With r2SCAN+D3(BJ)-ATM, we obtain for the point defect Zn_Al in Al₂O₉Sr₃Ti [No. 164] (1 in 6) an average DOS within approximately ±0.4 eV of the Fermi level of 0.588 states/eV per atom. Calculations on Te substituting for Se in Y3Se2 [P-3m1] (1 in 14) with r2SCAN meta-GGA yield a lattice parameter along the a axis of 3.937 Å, a cell length c of 10.01 Å, a mean distance between the dopant and its 6 nearest neighbours of 3.030 Å and a ΔV_atom/V_atom of 1.264 %. Calculations on the point defect S_O (site 2 of 2) in 9R-barium ruthenium trioxide [No. 166] (1 in 18) with r2SCAN meta-GGA yield an average DOS within approximately ±0.4 eV of the Fermi level of 0.591 states/eV per atom. Calculations on the point defect Ge_Fe in CuAl2-type iron hemiboride (1 in 16) with EV93 yield an average DOS within approximately ±0.4 eV of the Fermi level of 0.649 states/eV per atom, a spin polarization near the Fermi level of -35.49 %, a M_tot per cell of 29.97 μ_B and a maximum atom-resolved spin moment of 2.252 μ_B.